DFT results

Calculations on the gas-phase ion-pair formation e⁻ + ReO3(OMe) → ReO3⁻ + OCH3⁺ (rearranged) + e⁻ with ωB97M-V//ωB97X-D3(BJ) (remark: not checked against measurements) yield a reaction threshold energy from thermochemistry at 0 K of 7.63 eV.
Calculations on polar orthorhombic (Pca21) ZrO2 with Mg on 3.12% of the cation sites and compensating vacancies on 1.56% of the O sites (+2% biaxial strain relative to the polar phase's (111) plane, lowest-energy orientation for this phase, one Zr31MgO63 SQS cell) with r2SCAN (remark: not checked against measurements) yield a relative energy with respect to the ferroelectric Pca2_1 film of 0.0 meV per formula unit.
With ωB97M-V//ωB97X-D3(BJ), we obtain for the gas-phase dissociative electron attachment e⁻ + HfCl3(NH3) → HfCl2(NH3) + Cl⁻ (remark: not checked against measurements; spin-contaminated) a reaction threshold energy from thermochemistry at 0 K of 1.72 eV.
Calculations on a Zn atom (bonded to 4 O at 1.93 to 2.10 Å) in InGaZnO4 (amorphous, low density, 4.75 g/cm³) (defect-free, melt-quenched sample 4) with LAK on r2SCAN geometries (remark: such values missed their lab check; a learned potential made the glass; the sign means little, as η is near 1) yield a ⁶⁷Zn quadrupole coupling C_Q (eQV_zz/h) of 26.1 MHz.
Calculations on the gas-phase reaction Ti(nPr)Cl3 → TiHCl3 + propene with transition-state theory on r2SCAN-D4//PBE0-D3(BJ) (remark: not checked against measurements; the saddle lies below the separated products) yield a log10 of the high-pressure-limit unimolecular rate constant k∞ in s⁻¹ at 200 °C of -1.4, a log10 of the high-pressure-limit unimolecular rate constant k∞ in s⁻¹ at 300 °C of 1.2 and a log10 of the high-pressure-limit unimolecular rate constant k∞ in s⁻¹ at 400 °C of 3.0.
Calculations on Ag diffusion via vacancies in cubic TaC in Fm-3m (substituting for C, as a complex with a vacant C site) with optB86b-vdW on r2SCAN geometries (remark: not checked against measurements) yield a solute–vacancy binding energy (positive = attractive) of 0.12 eV.
With r2SCAN+rVV10, we obtain for the reaction Ti(NMe2)4 → Ti(NMe2)3* + NMe2* (Ti(NMe2)4 = tetrakis(dimethylamido)titanium) on amorphous HfO2 surface with an OH density of 6.7 nm⁻² (supercell area of 1.19 nm²) (remark: not checked against measurements; one patch of a glass that a learned potential made) an adsorbed-product state energy with respect to the isolated reactants of -0.78 eV.
With ωB97M-V/SMD//B3LYP-D4 with no outer waters, we obtain for the aqueous conversion of [La(NO3)(H2O)7]²⁺ (square antiprismatic, singlet, ligand bound by 1 O) to [La(NO3)(H2O)6]²⁺ (dodecahedral, singlet, ligand bound by 2 O) (balanced by liquid water; ligand, in any protonation state: nitrate) (remark: not checked against measurements) a standard Gibbs energy change (ΔG°, 25 °C) of -7.1 kJ mol⁻¹.
With PBEsol, we obtain for polar orthorhombic (Pca21) ZrO2 with Sr on 3.12% of the cation sites and compensating vacancies on 1.56% of the O sites ((001) film at +3% biaxial strain, one quasi-random Zr31SrO63 cell, single domain, axis 1 the long one and 3 along the polarization as counted from fluorite) (remark: not checked against measurements) an elastic tensor component C11 of 142 GPa, an elastic tensor component C22 of 301 GPa, an elastic tensor component C33 of 301 GPa, an elastic tensor component C23 of 90 GPa, an elastic tensor component C13 of 43 GPa and an elastic tensor component C12 of 21 GPa.
With r2SCAN+rVV10, we obtain for the band of the Si-I stretch of I bonded to Si (mixed with the skeletal bend at SiH2 bonded to I and O; one mode per cell) at the reacting site after the step O-H* + SiH2I2 → O-SiH2I* + HI on hydroxylated (101) face of α-cristobalite SiO2 with 4.9 OH nm⁻² present as single silanols (simulation cell of 1.6 nm²) (remark: the product may have lower forms; less sure, as it couples to atoms that were held) a participation of the named motion in the band of 58 %.
With HSE06 on r2SCAN geometries (VASP), we obtain for Sn on Si's site at the double Shockley stacking fault (6,2) on (0001) in SiC in P63mc (4H polytype, Zhdanov numbers counted towards the Si face, charge 0, relative to its hexagonal site in the bulk) (remark: not checked against measurements) a site energy E_site in cubic (ABC) stacking at a distance of 0.9 Å from the central plane of the fault in the anion-face direction of 0.040 eV and a segregation energy in a cubic-stacked layer 1.6 Å from the fault centre towards the cation face of 0.040 eV.
Calculations on the gas-phase dissociative ionization e⁻ + GeF4(SMe2) → GeF3(SMe2) + F⁺ + 2 e⁻ with ωB97M-V//ωB97X-D3(BJ) (remark: not checked against measurements) yield a reaction threshold energy from thermochemistry at 0 K of 22.43 eV.
With r2SCAN, we obtain for Sn on As's site in zinc-blende GaAs in F-43m (charge -1) a Sn off-site displacement Δr of 0.00 angstrom.
With r2SCAN ΔSCF on r2SCAN+rVV10 geometries, we obtain for a surface N atom (bonded to 5 Ti, and to Mo of the adsorbate; level with the adsorbate-free surface's top heavy atom) beside the adsorbed product of the step MoCl5 → MoCl4* + Cl* on TiN(100) (clean surface) (at a coverage of 0.86/nm²) (remark: its lab check passed, but had no case like this; the product may have lower forms) an EB(N 1s) (EF = 0, calibrated to one experimental line) of 397.73 eV, an EB(N 1s) − EB(substrate N 1s) of 0.51 eV, a ΔBE_initial(N 1s) vs. substrate peak of 0.58 eV and a final-state component of the N 1s CLS (referenced to the substrate line) of -0.07 eV.
With transition-state theory on r2SCAN+rVV10, we obtain for HfI4 adsorbed on a full inhibitor layer of butylphosphonic acid (bound by BuPO3H2 → PC4H10O3* + ½ H2; 5.7 per nm²) on clean Ru(0001) (supercell area of 1.57 nm²) (remark: not checked against measurements; the reference layer relaxed to a lower form; with estimated vibrations) an Arrhenius activation energy for molecular desorption (250 °C) of 0.52 eV, a base-10 logarithm of the Arrhenius A factor for non-dissociative desorption in s⁻¹ at 250 °C of 17.8, a log10 of the molecular desorption rate constant in s⁻¹ at 150 °C of 11.5 and a log10 of the molecular desorption rate constant in s⁻¹ at 250 °C of 12.7.
Calculations on interstitial B at the coincidence interface of C54 TiSi2(001) with Ti-terminated TiN(111) (one solute atom per 1.38 nm², matched at 7:19 surface cells, rotated by 4.2°, TiN strained by -3.1% and -3.6%, with a the shortest axis and c the longest) with RPBE (remark: not checked against measurements; an idealized interface, with no sites tried inside the TiN; the host has moments that may be an artifact; the interface was relaxed in a higher electronic state) yield an E_seg at the most stable site, relative to a bulk TiSi2 interstitial site (negative = bound) of -1.14 eV.
With HSE06 on r2SCAN geometries, we obtain for a Ga atom (neighbours O at 1.88, 1.88 and 1.89 Å; nearest metal Zn at 2.94 Å; 1.81 Å from the defect) with the most spin in its sphere at an O vacancy (charge +1; the missing O was bonded to 2 Ga and 1 Zn; nearest metals Ga at 1.8 Å, Zn at 2.5 Å, Ga at 2.7 Å, Zn at 3.6 Å and Ga at 3.7 Å) in amorphous Ga-Zn oxide (Ga:Zn = 1:1) (remark: a learned potential made the glass; this form is never the stable one in HSE06) a s-orbital spin population in the atom's PAW sphere of 0.184 electrons, an α minus β p-electron population in the atom's PAW sphere of 0.132 electrons and an on-site d spin population (PAW sphere) of 0.003 electrons.
With LC-ωPBE-D3(BJ)/SMD//B3LYP-D4, we obtain for the aqueous cleavage of the Si-Si bond of SiH(OH)-SiH2 in the ring SiH(OH)(SiH2)4 (a cluster model of amorphous silicon) by HF2⁻ (explicit solvation by 3 further H2O, 1 mol dm⁻³ etchant, by an associative mechanism) (remark: this method missed its lab check) a ΔG‡(25 °C, largest rise from reactants or any earlier minimum) of 71.2 kJ mol⁻¹ and a log10 of the reaction rate per bond in 1/s from the Eyring equation at 25 °C with 1 M etchant of 0.3.
With optB88-vdW//rev-vdW-DF2, we obtain for the reaction Al(CH3CH(CH2)CH3)2F* → Al(CH3CH(CH2)CH3)2* + F* on Al-terminated Al3Ti(110) (remark: the same calculation in rev-vdW-DF2 missed its lab check; only an estimate, as no saddle converged) an activation barrier relative to the adsorbed reactant of 0.53 eV and a transition-state energy referenced to the vapour-phase reactant of -1.10 eV.
With PBE0-D3(BJ)//ωB97X-D3(BJ), we obtain for the gas-phase dissociation HfCp(OH)2 → Hf(OH)2 + Cp (remark: not checked against measurements) a BDE(0 K) of 4.32 eV.
With B2GP-PLYP-D3(BJ)//ωB97X-D3(BJ), we obtain for the gas-phase ion-pair formation e⁻ + Ru(CO)3(tBu-dad) → Ru(CO)3⁻ + tBu-dad⁺ + e⁻ (tBu-dad: 1,4-di-tert-butyl-1,4-diazabutadiene) (remark: not checked against measurements; spin-contaminated) a reaction threshold energy from thermochemistry at 0 K of 8.97 eV.
With PBE0-D3(BJ), we obtain for the gas-phase reaction B(GeH3)Cl2 → BCl2 + GeH3 an initial-state B-Ge bond length for the ligand that is lost of 2.059 angstrom, an overall Wiberg-Mayer bond order between the leaving ligand and the rest of the complex of 0.97, a relaxed force constant of the dissociating bond of 203 N/m, a Bader charge of the leaving ligand in the reactant of 0.19 e and an electronic bond dissociation energy without fragment relaxation of 342 kJ mol⁻¹.
Calculations on polar orthorhombic (Pca21) ZrO2 with In on 3.12% of the cation sites and Nb on 3.12% of the cation sites (stress-free, one quasi-random Zr30InNbO64 cell, uniform polarization reversal with the polar and spacer layers swapping roles) with r2SCAN (remark: the same calculation in r2SCAN+rVV10 missed its lab check; another path to the same state is lower; real films switch at far lower fields) yield an intrinsic switching field from the maximum slope of the energy path, forward of 11.7 MV/cm and an ideal coercive field from the steepest point of the switching energy profile, backward of 11.6 MV/cm.
With PBEsol, we obtain for ZrO2, tetragonal, S.G. P42/nmc (epitaxially strained to the (111) plane of the polar phase at +1% biaxial strain, in its own lowest-energy orientation) (remark: not checked against measurements) a tr(ε∞)/3 of 5.56.